InGaZnO4 with an amorphous structure, O atom (bonded to 1 In and 3 Zn; 3.00 Å from the defect) at interstitial H (charge -1; as H on metal; nearest metals Zn at 1.7 Å, Zn at 1.7 Å, Ga at 2.2 Å, In at 2.8 Å and In at 3.0 Å)
functional: HSE06 on r²SCAN geometries
remark: such values missed their lab check; a learned potential made the glass; usually not the lowest form at this charge
quadrupole coupling C_Q of ¹⁷O: -1.12 MHz